First-principles data

According to r²SCAN on HSE06 geometries, manganese substituting for silicon (MnSi) in zinc-blende SiC (3C polytype, charge -2, spin 5/2, about Td symmetry, nucleus: C with 3 Si at 1.82 Å and 1 Mn at 2.06 Å, 2.06 Å from the atom with the most spin, mean of 4 alike) (remark: in a test radical the isotropic part was over 25% off the all-electron value) has an isotropic ¹³C hyperfine coupling a of -5.25 MHz and an axial ¹³C hyperfine coupling b (A∥ = a + 2b) of 1.13 MHz. At the DD-PBE0 on HSE06 geometries level, Mg on C's site next to Si on C's site in C (Fd-3m) (charge -1, spin 1/2, about Cs symmetry, nucleus: C with 3 C at 1.45 to 1.53 Å and 1 Mg at 1.83 Å, 2.3 Å from the atom with the most spin) shows an isotropic ¹³C hyperfine coupling a of 117 MHz, an axial ¹³C hyperfine coupling b (A∥ = a + 2b) of 35.3 MHz and a net spin on the atom (in its Voronoi cell) of 0.282 electrons.